{"compound": "GdScO3(100) covered by KMgF3(110)", "method": "r2SCAN+rVV10", "W_sep [J/m2]": 2.21, "shortest interfacial contact distance [Å]": 2.01, "interface dipole Δ [eV]": 0.278}
{"compound": "SrS(100) covered by SrSe(100)", "method": "r2SCAN+rVV10", "W_sep [J/m2]": 1.06, "shortest interfacial contact distance [Å]": 3.05, "interface dipole Δ [eV]": 0.351}
{"compound": "Fm-3m CaO(100) on Immm Na2PtO2(010), fit 2", "method": "r2SCAN+rVV10", "W_sep [J/m2]": 0.641, "shortest interfacial contact distance [Å]": 2.55, "interface dipole Δ [eV]": -0.280}
{"compound": "perovskite CaSnO3(001) covered by ZnF2(100)", "method": "r2SCAN+rVV10", "W_sep [J/m2]": 2.16, "shortest interfacial contact distance [Å]": 1.88, "interface dipole Δ [eV]": 1.45}
{"compound": "BiNbO4(010) covered by trigonal GeO2(10-10)", "method": "r2SCAN+rVV10", "W_sep [J/m2]": 0.877, "shortest interfacial contact distance [Å]": 1.76, "interface dipole Δ [eV]": 1.86}
{"compound": "rhombohedral CuAlO2(01-12) covered by LiCl(100)", "method": "r2SCAN+rVV10", "W_sep [J/m2]": 0.431, "shortest interfacial contact distance [Å]": 1.98, "interface dipole Δ [eV]": -0.255}
{"compound": "LaBr3(11-20) covered by CaTe(100)", "method": "r2SCAN+rVV10", "W_sep [J/m2]": 0.302, "shortest interfacial contact distance [Å]": 2.75, "interface dipole Δ [eV]": -0.527}
{"compound": "C2/m Y2Si2O7(110) on Fd-3m Ge(111)", "method": "r2SCAN+rVV10", "W_sep [J/m2]": 0.822, "shortest interfacial contact distance [Å]": 1.93, "interface dipole Δ [eV]": -1.04}
{"compound": "TaBO4(100) covered by InN(11-20)", "method": "r2SCAN+rVV10", "W_sep [J/m2]": 1.12, "shortest interfacial contact distance [Å]": 2.09, "interface dipole Δ [eV]": -0.879}
{"compound": "stack of two Mg3Si4O10(OH)2 monolayers", "method": "r2SCAN+rVV10", "work of separation W_sep [J/m2]": 0.248, "shear-mode force constant per unit area [GPa/nm]": 21.9, "interlayer distance between facing atomic planes [Å]": 2.67}
{"compound": "P42/mnm ZnF2(101) on R-3 La4Ti3O12(0001)", "method": "r2SCAN+rVV10", "W_sep [J/m2]": 0.937, "shortest interfacial contact distance [Å]": 1.95, "interface dipole Δ [eV]": 1.48}
{"compound": "RbLaO2(10-14) covered by CaGa4O7(110)", "method": "r2SCAN+rVV10", "W_sep [J/m2]": 1.53, "shortest interfacial contact distance [Å]": 1.82, "interface dipole Δ [eV]": 2.02}